DFT results

Within r2SCAN molecular dynamics, the recoil ejection of P from the surface of bare InP(110) (kick along the outward normal to the P atom, which has 3 P-In bonds to the surface and lies 0.01 Å below the highest atom, 1.47 nm² cell at 0 K, one trajectory after a recoil of 6.791 eV) is found to have an upward displacement of the P atom at 8.34 fs of 0.53 Å, an upward displacement of the P atom at 17.64 fs of 1.07 Å, an upward displacement of the P atom at 26.81 fs of 1.50 Å, an upward displacement of the P atom at 40.29 fs of 2.02 Å, an upward displacement of the P atom at 56.26 fs of 2.51 Å and an upward displacement of the P atom at 77.59 fs of 3.05 Å.